Calculations on Hf2Co [I4/mcm] with HSE06 yield a formation energy of -0.07 eV per atom.
Calculations on RbCd2BO3BrCl [R3] with LDA (remark: doubtful: it includes the strain energy of another functional's geometry) yield a formation energy of -1.80 eV per atom.
Calculations on ScZnGaO4 [Imma] with LDA (remark: doubtful: it includes the strain energy of another functional's geometry) yield a formation energy of -2.68 eV per atom.
With PBEsol, we obtain for CdTe [P42/mnm] a formation energy of -0.33 eV per atom. In the lab, CdTe (sphalerite, F-43m) shows a formation enthalpy of -24.3 kcal/mol.
With SevenNet-l3i5 (machine-learned potential), we obtain for LaCuAuAg [R3m] a formation energy of -0.39 eV per atom.
With r2SCAN, we obtain for Ag2HgGeSSe3 [Cm] a formation energy of -0.26 eV per atom.
With PBEsol+D3(BJ), we obtain for CuCN [P6mm] a formation energy of 0.53 eV per atom. In the lab, CuCN (phase not stated) shows a formation enthalpy of 96.2 kJ/mol (298 K).
Calculations on CoCuAl2 [Fm-3m] with PET-OMat-S (machine-learned potential) yield a formation energy of -0.37 eV per atom.
Calculations on AlW4 [I4/m] with MACE-MPA-0 (machine-learned potential) yield a formation energy of 0.01 eV per atom.
Calculations on LiSiNO [R3m] with PBEsol yield a formation energy of -1.87 eV per atom.
Calculations on InAlS2 [C2/m] with TPSS (remark: doubtful: it includes the strain energy of another functional's geometry) yield a formation energy of -0.82 eV per atom.
With AM05, we obtain for AuBiTe2 [R-3m] (remark: doubtful: it includes the strain energy of another functional's geometry) a formation energy of -0.07 eV per atom.